DFT results

According to r2SCAN on r2SCAN+rVV10 geometries, a Hf atom (bonded to 3 N and 5 C) of gaseous (cyclopentadienyl)tris(dimethylamido)hafnium (HfCp(NMe2)3) (free molecule) has a Bader charge of Hf (ground state) of 2.28 e and a Bader charge of Hf (with the core hole, counting its charge) of 2.24 e.
According to r2SCAN-D4/SMD//B3LYP-D4, H2O2 + In(OH)2(OIn(OH)2(H2O))(H2O) = In(OH)2(OOH)(H2O) + In(OH)3(H2O) (aqueous, left to right) (un-ionized molecules at 1 M in pure water, without explicit solvation) (remark: checked against only a few measurements) has a Gibbs energy of reaction at 25 °C of 45.9 kJ/mol.
At the rev-vdW-DF2//r2SCAN+rVV10 level, the etch step *Hf + *OH + HBr(g) → *Hf-Br + H2O(g) (HBr turning OH into H2O; once the site has reacted with 1 HBr) on bare monoclinic HfO2(-111) (1.31 nm² cell) (remark: not checked against measurements) shows an activation barrier (from the adsorbed state) of 0.13 eV, a transition-state energy (relative to the separated reactants) of -0.29 eV and a reverse barrier (from the adsorbed products) of 0.43 eV.
At the r2SCAN with semicore states level, an In atom (bonded to 5 O at 2.07 to 2.22 Å) in a-InGaZnO (In:Ga:Zn = 3:2:1) (quenched structure 2, no defects) (remark: such values missed their lab check, which had only other elements; a learned potential made the glass) shows a quadrupole coupling C_Q of ¹¹⁵In of 280 MHz.
According to r2SCAN-D4//ωB97X-D3(BJ), the gas-phase dissociation BMe2(OH) → BMe(OH) + CH3 (remark: not checked against measurements) has a bond dissociation energy at 0 K of 4.07 eV.
According to harmonic transition-state theory on rev-vdW-DF2, MoO2Cl2* dissociation to MoO2Cl* + Cl* on NH/Mo(110) with 7.1 NH species/nm² (in-plane cell area 1.12 nm²) (remark: this method missed its lab check on clean surfaces' barriers; the layer has a lower arrangement that the search missed; the layer rearranges into a higher form than its reference, and a lower one may exist; the search may have missed a lower arrangement of the layer; may be too fast, as any rise to the separated fragments isn't counted) has a log10 of the reaction probability per collision from the gas (300 °C, if the layer doesn't block it) of 0.0.
According to PBE0-D3(BJ)//ωB97X-D3(BJ), the gas-phase dissociation SeMeBr → SeBr + CH3 (remark: not checked against measurements) has a bond dissociation energy at 0 K of 2.52 eV.
At the DD-PBE0 on HSE06 geometries level, a C–Mg defect pair (CO–MgSi) in α-quartz SiO2 (space group P3221) (charge -1, spin 1/2, about C1 symmetry, nucleus: O with 2 Si at 1.59 to 1.63 Å, 2.87 Å from the atom with the most spin) shows an isotropic ¹⁷O hyperfine coupling a of -18.6 MHz, an axial ¹⁷O hyperfine coupling b (A∥ = a + 2b) of -2.45 MHz, a quadrupole coupling eQVzz/h of ¹⁷O of -5.57 MHz and a net spin on the atom (in its Voronoi cell) of 0.019 electrons.